First-principles data

When zinc tin phosphide (ZnSnP2) (#112) is calculated with DFT (r2SCAN), the density is 4.52 g/cm³, the energy above competing phases is -25 meV/atom and the cohesive energy is 3.15 eV/atom. As measured, ZnSnP2 (chalcopyrite, I-42d) has a density of 4.52 g/cm³ (298 K, X-ray).
We ran DFT (r2SCAN) on Ta3N2 (Cm) and found that its formation energy is -1.1 eV per atom.